First-principles data

Formula & Symmetry & System & Method & Remark & Result \\
\hline
Ni$_2$PdCoSi$_8$ & Cm & pressure: 3 GPa & DFT (PBEsol) & - & near-Fermi-level density of states (DOS, window half-width ≈ 0.4 eV) 0.212 states/eV per atom \\
Sn$_4$Cu$_3$Ag$_7$Pd$_2$ & Pm & - & DFT (PBE) & - & near-Fermi-level density of states (DOS, window half-width ≈ 0.4 eV) 0.311 states/eV per atom \\
LiRu6P4 & P-6m2 & - & DFT (PBE) & - & near-Fermi-level density of states (DOS, window half-width ≈ 0.4 eV) 0.618 states/eV per atom \\
Cd$_3$S$_2$Se & P2/m & - & DFT-LDA & doubtful & near-Fermi-level density of states (DOS, window half-width ≈ 0.4 eV) 0.135 states/eV per atom \\
Ti3VO8 & P-4m2 & - & LDA+U & doubtful & near-Fermi-level density of states (DOS, window half-width ≈ 0.4 eV) 0.218 states/eV per atom; electron spin polarization in an energy window around E$_F$ 99.86 % \\
FeCu$_6$GeS$_8$ & F$\bar{4}$3m & - & SCAN & - & near-Fermi-level density of states (DOS, window half-width ≈ 0.4 eV) 0.422 states/eV per atom; electron spin polarization in an energy window around E$_F$ 31.19 %; maximum local spin moment 3.193 Bohr magnetons \\
Zr$_8$C$_3$N$_5$ & Cm & - & r²SCAN+rVV10 & - & near-Fermi-level density of states (DOS, window half-width ≈ 0.4 eV) 0.262 states/eV per atom \\
AlNb$_3$C$_2$ & P6$_3$/mmc & (0001)-plane biaxial strain: -2% & DFT (PBEsol) & - & near-Fermi-level density of states (DOS, window half-width ≈ 0.4 eV) 0.236 states/eV per atom; elastic strain energy 14.86 meV/atom; direction-averaged in-plane stress σ$_{ip}$ (positive for tension) -9.213 GPa \\
SnCdS$_2$ & I4/mcm & - & LAK & - & near-Fermi-level density of states (DOS, window half-width ≈ 0.4 eV) 0.297 states/eV per atom \\
NbW$_4$HfC$_6$ & P3m1 & fixed HfTa$_4$NbC$_6$ cell & WC & - & near-Fermi-level density of states (DOS, window half-width ≈ 0.4 eV) 0.447 states/eV per atom \\
Ni$_2$PdZrSi$_4$ & Pm & (001)-plane biaxial strain: +3% & DFT (PBE) & - & near-Fermi-level density of states (DOS, window half-width ≈ 0.4 eV) 0.433 states/eV per atom \\
NbTi$_6$N$_7$ & R$\bar{3}$m & pressure: 3 GPa & r2SCAN meta-GGA & - & near-Fermi-level density of states (DOS, window half-width ≈ 0.4 eV) 0.410 states/eV per atom \\
Mo$_2$W$_3$HfN$_6$ & P$\bar{3}$m1 & pressure: 4 GPa & DFT (PBEsol) & - & near-Fermi-level density of states (DOS, window half-width ≈ 0.4 eV) 0.386 states/eV per atom \\
Sn$_3$Ag$_{12}$Sb & Pmm2 & - & MS2 & - & near-Fermi-level density of states (DOS, window half-width ≈ 0.4 eV) 0.245 states/eV per atom \\
PdIrMn$_2$ & C2/m & - & TPSS & - & near-Fermi-level density of states (DOS, window half-width ≈ 0.4 eV) 0.909 states/eV per atom; maximum local spin moment 3.223 Bohr magnetons \\
mu-Co$_6$Nb$_7$ & - & (0001)-plane biaxial strain: +1.5% & r2SCAN meta-GGA & - & near-Fermi-level density of states (DOS, window half-width ≈ 0.4 eV) 1.029 states/eV per atom \\